CaZnSiTe$_{4}$ [#82]; r2SCAN (remark: doubtful: the cell and its end members may not have kept one structure); Ca$_{2}$SiTe$_{4}$–Zn$_{2}$SiTe$_{4}$ mixing energy (I$\bar{4}$2m endmembers as reference) -10.40 meV atom⁻¹